1. Sc5BiSe4 (scandium bismuth selenide) (Immm): DFT-PBEsol DOS near E_F (about ±0.2 eV) 0.548 states/eV per atom, shear modulus (VRH average) 41.24 GPa, Young's modulus E in the Hill approximation 106.2 GPa, Voigt-Reuss-Hill Poisson ratio ν_VRH 0.288, polycrystalline longitudinal elastic wave velocity v_l 4.825 km s⁻¹, polycrystalline shear wave velocity 2.634 km s⁻¹
2. CuAu-type NbIr: HSEsol DOS near E_F (about ±0.2 eV) 0.613 states/eV per atom, Fermi velocity averaged over the Fermi surface 8.465 10⁵ m/s
3. intermetallic Sr2RhAl (R3m): vdW-DF-cx DOS near E_F (about ±0.2 eV) 0.655 states/eV per atom, Fermi velocity averaged over the Fermi surface 4.596 10⁵ m/s
4. intermetallic LiY2Cu2 (P4/mbm), under 2 GPa: AM05 (remark: doubtful) DOS near E_F (about ±0.2 eV) 0.829 states/eV per atom
5. HfTiSi (hafnium titanium silicide) (P4/nmm): hybrid DFT (HSE06) DOS near E_F (about ±0.2 eV) 0.566 states/eV per atom
6. intermetallic La3IrNi2Pb3 (P-62m), -2.25% biaxial strain parallel to (0001), zero out-of-plane strain: DFT-PBEsol DOS near E_F (about ±0.2 eV) 0.475 states/eV per atom, energy difference ΔE with respect to the unstrained lattice 15.22 meV per atom, ⟨σ_∥⟩ (tension positive) -4.954 GPa
7. intermetallic RhPt3Cu2Al3 (Pmm2): DFT-PBEsol DOS near E_F (about ±0.2 eV) 0.435 states/eV per atom
8. intermetallic Mn5Fe2Ni3 (P4/mmm): LDA (VWN) DOS near E_F (about ±0.2 eV) 1.144 states/eV per atom, spin polarization ratio near the Fermi energy 14.69 %, largest on-site spin moment 3.214 μB
9. MnP-type ZrTe, under 3 GPa: DFT-PBEsol DOS near E_F (about ±0.2 eV) 0.398 states/eV per atom
10. PdPbI6 (R-3m): hybrid DFT (HSE06) (remark: doubtful: the k-mesh, or the interpolation on it, may be too coarse) DOS near E_F (about ±0.2 eV) 0.137 states/eV per atom
11. intermetallic W2Nb3Ni (Pmmm), at the lattice parameters of W2Mo3Ni: DFT (r2SCAN) DOS near E_F (about ±0.2 eV) 0.830 states/eV per atom
12. AsS2 (P-3m1): rev-vdW-DF2 DOS near E_F (about ±0.2 eV) 0.474 states/eV per atom, Fermi velocity averaged over the Fermi surface 4.730 10⁵ m/s, energy relative to the C2/m phase 85.17 meV per atom